{"formula": "TaNiAl₂", "sg": "I4̄m2", "case": "-4.5% uniaxial strain along [001], other dimensions held", "xc": "DFT (PBE)", "D(E) averaged from about 0.2 eV below to about 0.2 eV above EF [states/eV per atom]": 0.749, "avg. Fermi velocity vF [10⁵ m/s]": 3.162, "energy relative to the unstrained structure [meV atom⁻¹]": 20.69, "σ (uniaxial, tension positive) [GPa]": -10.06}
{"formula": "Ag₅Ge₂", "sg": "R3̄m", "xc": "DFT (PBEsol)", "D(E) averaged from about 0.2 eV below to about 0.2 eV above EF [states/eV per atom]": 0.319}
{"formula": "HgTi₃", "sg": "Pm3̄m", "xc": "PBE+SOC", "D(E) averaged from about 0.2 eV below to about 0.2 eV above EF [states/eV per atom]": 1.241}
{"formula": "FeCoNi", "sg": "P3m1", "case": "+1.2% shear strain between [0001] and [1-100]", "xc": "DFT (PBE)", "D(E) averaged from about 0.2 eV below to about 0.2 eV above EF [states/eV per atom]": 1.236, "avg. Fermi velocity vF [10⁵ m/s]": 2.424, "electron spin polarization in an energy window around EF [%]": -72.54, "largest on-site spin moment [Bohr magnetons]": 2.497, "energy relative to the unstrained structure [meV atom⁻¹]": 0.118, "τ_shear [GPa]": 0.268}
{"formula": "CaCdZnSb₂", "sg": "P3m1", "case": "+2% biaxial strain in the (0001) plane", "xc": "DFT (PBE)", "D(E) averaged from about 0.2 eV below to about 0.2 eV above EF [states/eV per atom]": 0.059, "energy relative to the unstrained structure [meV atom⁻¹]": 5.326, "mean biaxial stress (tension positive) [GPa]": 1.560}
{"formula": "TaWSe₄", "case": "2D slab, +0.75% biaxial strain in its plane", "xc": "DFT (PBEsol)", "D(E) averaged from about 0.2 eV below to about 0.2 eV above EF [states/eV per atom]": 0.535, "energy relative to the unstrained structure [meV atom⁻¹]": 1.217, "mean normal membrane stress (tension positive) [N/m]": 0.973}
{"formula": "Li2ZrMoO4", "sg": "P-6m2", "case": "-1.5% biaxial strain in the (0001) plane", "xc": "DFT (PBEsol)", "D(E) averaged from about 0.2 eV below to about 0.2 eV above EF [states/eV per atom]": 0.596, "energy relative to the unstrained structure [meV atom⁻¹]": 5.413}
{"formula": "Ni4AuCuSn2", "sg": "Amm2", "xc": "DFT (LDA)", "remark": "doubtful: it relaxed to a cell whose proportions differ from the given one's by over 8%", "D(E) averaged from about 0.2 eV below to about 0.2 eV above EF [states/eV per atom]": 0.515}